Computed values

clean molybdenum (110) surface, inhibitor layer of 1-hexyne (bound by BuCCH → C6H9* + ½ H2), surface cell area 1.54 nm², 0.7 molecules nm⁻² by r2SCAN+rVV10 => mean length of the C-Mo bonds to the surface 2.19 Å, mean Bader charge of a molecule's largest adsorbed fragment -1.40 e, change in the cell's dipole moment from the uninhibited surface (positive if its positive end points outward) 0.41 e Å